{"compound": "α-cristobalite SiO₂(101) with a single-silanol density of 4.9 nm⁻²", "system": "band of the symmetric N-C stretch of CH3 bonded to N (mixed with the rock of CH3 bonded to N; one mode per cell) at the reacting site after the step O-H* + SiMe2(NMe2)2 → O-SiMe2(NMe2)* + HNMe2, cell area 1.6 nm²", "method": "DFT (PBEsol)", "remark": "not checked against measurements; the product may have lower forms", "infrared intensity (per cell, field normal to the surface) [km/mol]": 38}
{"compound": "β-Si₃N₄(0001) with 6.0 NH₂/nm² and 6.0 NH/nm²", "system": "band of the C-H stretch of CH3 bonded to N (the 3rd highest in wavenumber of 3 such; 3 modes per cell) at the reacting site after the step N-H* + SiMe2(NMe2)2 → N-SiMe(NMe2)2* + CH4, cell area 1.5 nm²", "method": "rev-vdW-DF2", "remark": "not checked against measurements; the product may have lower forms", "infrared intensity (per cell, field normal to the surface) [km/mol]": 120}
{"compound": "fully passivated Si(100)-2×1 with one OH on each dimer atom along one side of the row and one H on each along the other", "system": "band of the symmetric C-H stretch of CH2 bonded to C and N (the higher in wavenumber of 2 such; one mode per cell) at the reacting site after the step O-H* + Hf(NEtMe)4 → O-Hf(NEtMe)3* + HNEtMe, cell area 1.2 nm²", "method": "DFT (PBEsol)", "remark": "not checked against measurements; the product may have lower forms; rough, from few k-points", "infrared intensity (per cell, summed over both in-plane directions) [km/mol]": 16}
{"compound": "hydroxylated alpha-Al₂O₃ (0001) carrying 15.3 × 10¹⁴ bridging OH/cm²", "system": "band of the bend of OH bonded to two Al and Hf (mixed with the bend of OH bonded to two Al; the highest in wavenumber of 3 such; one mode per cell) at the reacting site after the step O-H* + O-HfCl3* → (O)2HfCl2* + HCl (earlier: HfCl4 binds at O-H and loses Cl as HCl), cell area 1.4 nm²", "method": "DFT (PBEsol)", "remark": "not checked against measurements; the product may have lower forms; rough, from few k-points", "infrared intensity (per cell, summed over both in-plane directions) [km/mol]": 12}
{"compound": "2×1-reconstructed (100) face of germanium with one hydrogen atom chemisorbed on every dimer atom", "system": "band of the umbrella of CH3 bonded to N (3 modes per cell) at the reacting site after the step Ge-H* + Hf(NEtMe)4 → Ge-Hf(NEtMe)3* + HNEtMe, cell area 1.3 nm²", "method": "rev-vdW-DF2", "remark": "not checked against measurements; the product may have lower forms", "infrared intensity (per cell, field normal to the surface) [km/mol]": 7.1}
{"compound": "hydroxyl-terminated monoclinic HfO₂(1̄11) with 2.3 terminal and 2.3 bridged OH per nm²", "system": "band of the S-C stretch of CH2 bonded to C and S (mixed with the rock of CH3 bonded to C; skeletal bend at Hf bonded to six O and S; one mode per cell) at the reacting site after the step OH* + EtSH → SEt* + H2O, cell area 1.3 nm²", "method": "rev-vdW-DF2", "remark": "not checked against measurements; the product may have lower forms", "infrared intensity (per cell, field normal to the surface) [km/mol]": 0.0}
{"compound": "saturated AlN(101̄0) with one Al–NH₂ bond per topmost Al and one N–H bond per topmost N", "system": "band of the Al-N stretch of NH2 bonded to Al (mixed with the motion of the slab's own bonds; 2 modes per cell) at the reacting site before the step N-H* + SiMe3(NMe2) → N-SiMe3* + HNMe2, cell area 0.9 nm²", "method": "rev-vdW-DF2", "remark": "not checked against measurements", "infrared intensity (per cell, field normal to the surface) [km/mol]": 41}
{"compound": "(0001) surface of GaN with three quarters of the outermost gallium atoms bonded to OH and the remainder to H₂O", "system": "band of the O-H stretch of weakly hydrogen-bonded OH bonded to Ga (5 modes per cell), cell area 1.0 nm²", "method": "r²SCAN+rVV10", "remark": "not checked against measurements; the slab has an unscreened polarization field", "infrared intensity (per cell, field normal to the surface) [km/mol]": 31}
{"compound": "Si₀.₅Ge₀.₅(100)-(2×1):H (one H bonded to each dimer atom)", "system": "band of the skeletal bend at Mo bonded to Cl, two O and Si (mixed with the Mo-Cl stretch of Cl bonded to Mo; one mode per cell) at the reacting site after the step Si-H* + MoO2Cl2 → Si-MoO2Cl* + HCl, cell area 1.2 nm²", "method": "rev-vdW-DF2", "remark": "not checked against measurements; one random arrangement of the alloy; the product may have lower forms", "infrared intensity (per cell, field normal to the surface) [km/mol]": 0.0}